First-principles data

the reaction Cu(Me-amd)* + O* → Cu* + CH3NC(CH3)(O)NCH3* on Cu(111) (Me-amd: N,N'-dimethylacetamidinate) was studied in harmonic transition-state theory on RPBE//rev-vdW-DF2 (remark: no saddle was found on the path), where its log10 of the forward rate constant in s⁻¹ (200 °C, per site at unit coverages) equals -5.6, its log10 of the forward rate constant in s⁻¹ (300 °C, per site at unit coverages) equals -2.4, its log10 of the forward rate constant in s⁻¹ (400 °C, per site at unit coverages) equals -0.1 and its log10 of the backward rate constant in s⁻¹ (300 °C, per site at unit coverages) equals 10.3.

Within harmonic transition-state theory on RPBE//rev-vdW-DF2, the reaction Ti(N(CH3)2)(Cp)* → Ti(Cp)* + N(CH3)2* on N/Ti-terminated TiN(100) (remark: the saddle has no imaginary mode on a rigid slab) is found to have a log10 of the forward rate constant in s⁻¹ (200 °C) of -2.3, a log10 of the forward rate constant in s⁻¹ (300 °C) of 0.5, a log10 of the forward rate constant in s⁻¹ (400 °C) of 2.4 and a log10 of the backward rate constant in s⁻¹ (300 °C, per site at unit coverages) of 6.7.

Within harmonic transition-state theory on r2SCAN+rVV10//rev-vdW-DF2, the reaction Al(N(CH3)3)* → Al* + N(CH3)3* on Al-terminated θ-CuAl2(001) (remark: the same calculation in rev-vdW-DF2 missed its lab check on barriers) is found to have a log10 of the forward rate constant in s⁻¹ (200 °C) of 8.0, a log10 of the forward rate constant in s⁻¹ (300 °C) of 8.9, a log10 of the forward rate constant in s⁻¹ (400 °C) of 9.6 and a log10 of the backward rate constant in s⁻¹ (300 °C, per site at unit coverages) of 7.8.

dissociation of adsorbed MoI$_{4}$ into MoI$_{3}$* and I* on Si-terminated Mo$_{3}$Si(110) was studied in harmonic transition-state theory on rev-vdW-DF2 (remark: this method missed its lab check on barriers; it probably has a faster way to split), where its log10 of the forward rate constant in s⁻¹ (200 °C) equals 9.9, its log10 of the forward rate constant in s⁻¹ (300 °C) equals 10.4, its log10 of the forward rate constant in s⁻¹ (400 °C) equals 10.8, its log10 of the backward rate constant in s⁻¹ (300 °C, per site at unit coverages) equals 2.1 and its log10 of the reaction probability per collision from the gas (300 °C) equals 0.0.

B–F bond cleavage in adsorbed BF on Rh(211), leaving B* and F* was studied in harmonic transition-state theory on rev-vdW-DF2 (remark: this method missed its lab check on barriers), where its log10 of the forward rate constant in s⁻¹ (200 °C) equals -4.3, its log10 of the forward rate constant in s⁻¹ (300 °C) equals -1.3, its log10 of the forward rate constant in s⁻¹ (400 °C) equals 0.8 and its log10 of the backward rate constant in s⁻¹ (300 °C, per site at unit coverages) equals 5.8.

TiCl$_{3}$(ads) → TiCl$_{2}$(ads) + Cl(ads) on TiSi(210) (Si termination, b < c < a setting) was studied in harmonic transition-state theory on r2SCAN+rVV10//rev-vdW-DF2 (remark: the same calculation in rev-vdW-DF2 missed its lab check on barriers), where its log10 of the forward rate constant in s⁻¹ (200 °C) equals 5.7, its log10 of the forward rate constant in s⁻¹ (300 °C) equals 6.9, its log10 of the forward rate constant in s⁻¹ (400 °C) equals 7.8 and its log10 of the backward rate constant in s⁻¹ (300 °C, per site at unit coverages) equals 10.9.

Within harmonic transition-state theory on rev-vdW-DF2, decomposition of adsorbed Ru(C₂H₅)F₄ to adsorbed RuF₄ and adsorbed C₂H₅ on the Ru(0001) surface (remark: this method missed its lab check on barriers; the saddle has no imaginary mode on a rigid slab; further bonds break past the saddle) is found to have a log10 of the forward rate constant in s⁻¹ (200 °C) of 9.1, a log10 of the forward rate constant in s⁻¹ (300 °C) of 9.7, a log10 of the forward rate constant in s⁻¹ (400 °C) of 10.2 and a log10 of the backward rate constant in s⁻¹ (300 °C, per site at unit coverages) of 8.4.

the surface reaction CH$_{3}$C(O)CC(CH)O* + O* ⟶ CH$_{2}$C(O)CC(CH)O* + OH* on the Mo(110) slab was studied in harmonic transition-state theory on RPBE//rev-vdW-DF2, where its log10 of the forward rate constant in s⁻¹ (200 °C, per site at unit coverages) equals -3.4, its log10 of the forward rate constant in s⁻¹ (300 °C, per site at unit coverages) equals -0.6, its log10 of the forward rate constant in s⁻¹ (400 °C, per site at unit coverages) equals 1.3 and its log10 of the backward rate constant in s⁻¹ (300 °C, per site at unit coverages) equals 10.3.

the surface step RuF₄(ads) → RuF₃(ads) + F(ads) on CsCl-structured RuSi(110) with mixed Ru/Si termination was studied in harmonic transition-state theory on RPBE//rev-vdW-DF2 (remark: the barrier may be too low, as DFT didn't follow the whole path; the barrier may be far too high, as the path may not begin at the reactant's lowest pose), where its log10 of the forward rate constant in s⁻¹ (200 °C) equals 6.6, its log10 of the forward rate constant in s⁻¹ (300 °C) equals 7.8, its log10 of the forward rate constant in s⁻¹ (400 °C) equals 8.7 and its log10 of the backward rate constant in s⁻¹ (300 °C, per site at unit coverages) equals 0.1.

Within harmonic transition-state theory on rev-vdW-DF2, IrF$_{6}$* + BH$_{2}$* → IrF$_{5}$* + BH$_{2}$F* on Ir(211) (remark: this method missed its lab check on barriers; DFT didn't follow the whole path; further bonds break past the saddle) is found to have a log10 of the forward rate constant in s⁻¹ (200 °C, per site at unit coverages) of 8.2, a log10 of the forward rate constant in s⁻¹ (300 °C, per site at unit coverages) of 9.0 and a log10 of the forward rate constant in s⁻¹ (400 °C, per site at unit coverages) of 9.6.

SiHCl$_{3}$* → SiCl$_{3}$* + H* on the Si-terminated tetragonal WSi$_{2}$(112) surface was studied in harmonic transition-state theory on r2SCAN+rVV10//rev-vdW-DF2 (remark: the same calculation in rev-vdW-DF2 missed its lab check on barriers), where its log10 of the forward rate constant in s⁻¹ (200 °C) equals 7.0, its log10 of the forward rate constant in s⁻¹ (300 °C) equals 7.8, its log10 of the forward rate constant in s⁻¹ (400 °C) equals 8.5, its log10 of the backward rate constant in s⁻¹ (300 °C, per site at unit coverages) equals -4.6 and its log10 of the reaction probability per collision from the gas (300 °C) equals -4.8.

the reaction Al(CH3CH(CH2)CH3)2(CH3)* → Al(CH3CH(CH2)CH3)(CH3)* + CH3CH(CH2)CH3* on Al-terminated γ-TiAl(110) was studied in harmonic transition-state theory on optB88-vdW//rev-vdW-DF2 (remark: the same calculation in rev-vdW-DF2 missed its lab check on barriers), where its log10 of the forward rate constant in s⁻¹ (200 °C) equals 11.9, its log10 of the forward rate constant in s⁻¹ (300 °C) equals 12.1, its log10 of the forward rate constant in s⁻¹ (400 °C) equals 12.3, its log10 of the backward rate constant in s⁻¹ (300 °C, per site at unit coverages) equals 9.3 and its log10 of the reaction probability per collision from the gas (300 °C) equals 0.0.